Calculated properties

Calculations on CuAu-ordered CuGaS2 (P-4m2) with ensemble Monte Carlo (on r²SCAN's valleys corrected by HSE06) yield an electron drift velocity vd at E = 100 kV/cm of 1.28 10⁷ cm/s.
Calculations on Hf2Ni2AlAs (I-42d) with r2SCAN yield a ρ_calc of 9.56 g/cc, an energy above the convex hull of competing phases of 56 meV/atom and a cohesive energy of 5.51 eV per atom.
Calculations on Ni3W4S8Br6 (P312) with r²SCAN+rVV10 yield a calculated band gap Eg of 0.91 eV.
With anisotropic Eliashberg theory in r²SCAN, we obtain for Ti2V3C5 (R-3m) (spin-orbit: if heavy) an anisotropic Eliashberg Tc (r2SCAN, with any spin-orbit correction) of 17.8 K.
Calculations on Ag4CdSn (Amm2) with PBEsol yield a magnetic moment of 0.00 Bohr magnetons per atom.
Calculations on RbZr5N6 (P-3m1) with r2SCAN yield a ρ(300 K) for 8 nm × 8 nm wire from r2SCAN of 55.0 μΩ·cm.
Calculations on K4BeSb2 (R-3m) with r²SCAN+rVV10 yield a ρ_calc of 2.44 g/cc, an energy above the convex hull of competing phases of -2 meV/atom and a cohesive energy of 2.36 eV per atom.
With Boltzmann equation in r²SCAN+rVV10, we obtain for ZnBe3Se4 (P-4m2) (temperature: 300) a κl,avg (300 K, phonon BTE, r2SCAN) of 26.76 W/m-K, a lowest directional κL at 300 K (r2SCAN+vdW) of 17.1 W/m-K, a ratio of largest to smallest principal lattice thermal conductivity at 300 K from the phonon Boltzmann equation at the r²SCAN level of 1.85, a mean relative phonon linewidth at 300 K (BTE, r2SCAN) of 0.44 % and a ratio of coherence conductivity κc to total lattice thermal conductivity κL at 300 K (BTE with the r2SCAN functional) of 0.26 %.
With r2SCAN, we obtain for ScIn6Sn (P4/mmm) a heat of formation of -0.14 eV per atom.
Calculations on LiMg2Bi2 (P-3m1) with r²SCAN+rVV10 yield a plasma frequency ωp along a of 3.15 eV, a Drude plasma frequency for E ∥ b of 3.15 eV, an ωp,c of 4.91 eV and a ħω_p (largest principal component) of 4.91 eV.
Calculations on filled skutterudite LaFe4P12 with r2SCAN yield a magnetic moment of 0.00 Bohr magnetons per atom.
With r2SCAN, we obtain for AgZn3 (Pmmn) a shear elastic modulus of 44 GPa and a modulus of elasticity in tension of 116 GPa.
Calculations on ZrV(BO3)2 (R-3) (temperature: 300) with Boltzmann equation in r²SCAN (remark: without scattering by spins) yield a κl,avg (300 K, phonon BTE, r2SCAN) of 11.33 W/m-K, a κ_lat along the lowest-conductivity axis (T = 300 K, BTE, r²SCAN) of 9.71 W/m-K and a ratio of largest to smallest principal lattice thermal conductivity at 300 K from the phonon Boltzmann equation at the r²SCAN level of 1.25.
With r²SCAN, from the optical spectrum, we obtain for ThAl3C3 (P6_3/mmc) a plasma frequency ωp of the free electrons of 3.36 eV.
With r²SCAN+rVV10, we obtain for a (2-1-12)-oriented Pb3Bi2Te6 surface (P3_112) an E_surf of 0.41 J/m^2.
With r2SCAN, we obtain for AgInSi2AsP3 (P1) a heat of formation of -0.20 eV per atom.
Calculations on Ti4NbC3N2 (R3m) (spin-orbit: if heavy) with r2SCAN yield an electron-phonon-coupling-weighted log-average phonon energy of 35.8 meV, a clean-limit London penetration depth (r2SCAN, with any spin-orbit correction) of 46 nm, a r2SCAN superconducting coherence length in the clean limit, including any spin-orbit correction of 70 nm, a relative spread of the superconducting gap over the Fermi surface (r2SCAN, with any SOC correction) of 38 % and a r2SCAN λ⟨ω²⟩ with spin-orbit correction where applied of 1283 meV².
With r²SCAN+rVV10, we obtain for InSnS2 (R-3m) a bulk modulus of 64 GPa.
With r2SCAN, we obtain for Zr2TiO6 (Pbcn) a magnetic moment of 0.00 Bohr magnetons per atom.
Calculations on Ba2HgTaO6 (Fm-3m) with r2SCAN yield an atomic volume of 15.0 Å^3/atom.
Calculations on ZnCo2O4 (Fd-3m) (temperature: 300) with Boltzmann equation in the hybrid HSE06 yield a mean phonon thermal conductivity at 300 K from Boltzmann transport with the HSE06 hybrid functional of 65.30 W/m-K, a phonon thermal conductivity κph at 300 K in the direction of poorest heat conduction, calculated with HSE06 of 65.3 W/m-K, a κph anisotropy ratio (max/min, 300 K, HSE06-BTE) of 1.00, a mean ratio of phonon linewidth to phonon frequency at 300 K from the Boltzmann equation with HSE06 force constants of 0.31 % and a ratio of coherences' conductivity κC to total lattice thermal conductivity at 300 K (Boltzmann equation, HSE06) of 1.06 %.
Calculations on the (110) surface of Sc2Ti2ReIn (P4/mmm) with PBEsol yield an E_surf of 1.56 J/m^2.
With r²SCAN+U, we obtain for Cs3MnO4 (I-42m) a heat of formation of -1.73 eV per atom.
Calculations on BiAuO2 (Pnma) with r2SCAN yield a ρ_calc of 10.14 g/cc, an energy above the convex hull of competing phases of 80 meV/atom and a cohesive energy of 3.60 eV per atom.
With r²SCAN+U, we obtain for TiWO5 (P-1) a total (electronic + ionic) dielectric constant of 37.8.
Calculations on the (111) surface of Ca2TaNbN4 (P2/m) with r2SCAN yield an E_surf of 0.98 J/m^2.
Calculations on Ti3SnO8 (P2/m) with B3LYP yield a calculated band gap Eg of 4.01 eV.
With r²SCAN+rVV10, we obtain for CaCuP (P6_3/mmc) a magnetic moment of 0.00 Bohr magnetons per atom.
With r2SCAN, we obtain for CaAlB3O7 (Pc) an ε∞ of 2.95, a min. optical phonon freq. (Γ point) of 60 cm^-1 and a maximum zone-center phonon frequency with LO-TO splitting of 1221 cm^-1.
With HSE06, we obtain for AgScTeSe (P3m1) a calculated direct band gap of 1.84 eV.
With PBEsol, we obtain for Li2AuSn (F-43m) a heat of formation of -0.55 eV per atom.
Calculations on Mg3AlB6O (R3m) (spin-orbit: if heavy) with phonons alone in r²SCAN, at 300 K yield a ρph(300 K) of 9.71 μΩ·cm and a r2SCAN electron mean free path at 300 K, including any spin-orbit correction of 27.1 nm.